Task: estimate the transition-state theory on ωB97M-V//r2SCAN+rVV10 result for the reaction O-H* + HfCp2Me2 → O-Hf(C5H5)2Me* + CH4 (HfCp2Me2 = bis(cyclopentadienyl)dimethylhafnium) at a full inhibitor layer of bis(dimethylamino)dimethylsilane (bound by SiMe2(NMe2)2 + H* → SiC4H12N* + C2H7N; 2.1 per nm²), less one molecule per cell, on amorphous SiO2 with 4.1 OH per nm² (1.45 nm² cell, gas at 10 Pa) (remark: not checked against measurements; one patch of a glass that a learned potential made; the reference layer relaxed to a lower form; the slab has a lower form; with estimated vibrations).
Answer: log10 of the site-normalised net rate (s⁻¹) at 150 °C, parallel reactions not considered -0.9, log10 of the site-normalised net rate (s⁻¹) at 250 °C, parallel reactions not considered -1.0 and log10 of the site-normalised net rate (s⁻¹) at 350 °C, parallel reactions not considered -1.1

Q: What does transition-state theory on optB88-vdW//r2SCAN+rVV10 give for the reaction N-H* + Ru(tmm)(CO)3 → N-Ru(CO)3(tmm·H)* (Ru(tmm)(CO)3 = tricarbonyl(trimethylenemethane)ruthenium) on amorphous Si3N4 surface with 4.3 F atoms and 4.3 NH groups per nm² (1.16 nm² cell, gas at 10 Pa) (remark: r2SCAN+rVV10 missed its lab check on sticking probabilities; its edge-sharing tetrahedra may be unusually reactive; one patch of a glass that a learned potential made; the product can fall back, so it assumes a further step that takes 1 s; the saddle may be that of another motion; the slab has a lower form)?
A: The log10 of the site-normalised net rate (s⁻¹) at 150 °C, parallel reactions not considered is -8.5, the log10 of the site-normalised net rate (s⁻¹) at 250 °C, parallel reactions not considered is -9.2, the log10 of the site-normalised net rate (s⁻¹) at 350 °C, parallel reactions not considered is -9.9 and the log10 of the site-normalised net rate (s⁻¹) at 450 °C, parallel reactions not considered is -10.4.